Calculated properties

crystal, system, method, remark, −kB d ln k_des/d(1/T) of the gaseous product at 250 °C [eV], log10 of the first-order rate constant for desorption of the gaseous product in s⁻¹ at 250 °C
"methylated amorphous SiO2 (a model of SiOCH), with 2.8 Si-CH3 and 1.4 OH per nm²", "reaction O-H* + Ru(EtCp)2 → O-Ru(EtCp)* + EtCpH (Ru(EtCp)2 = bis(ethylcyclopentadienyl)ruthenium) at a full inhibitor layer of (dimethylamino)dimethyl(3,3,3-trifluoropropyl)silane (bound by SiMe2(C2H4CF3)(NMe2) + H* → SiC5H10F3* + C2H7N; 0.7 per nm²), 1.45 nm² cell, gas at 10 Pa", transition-state theory on HSE06-D3(BJ)//r2SCAN+rVV10, not checked against measurements; includes a rearrangement of the surface; one patch of a glass that a learned potential made; the slab may have a lower form; with estimated vibrations, 1.20, 7.7
non-crystalline Si3N4 with 4.3 surface NH2 and 4.3 surface NH per square nanometer, "reaction N-H* + MoCp2H2 → N-MoH2(C5H5)* + CpH (MoCp2H2 = bis(cyclopentadienyl)dihydridomolybdenum), lateral cell area 1.16 nm², under 10 Pa of gas", transition-state theory on ωB97M-V//r2SCAN+rVV10, not checked against measurements; its edge-sharing tetrahedra may be unusually reactive; one patch of a glass that a learned potential made; the slab has a lower form, 0.88, 10.3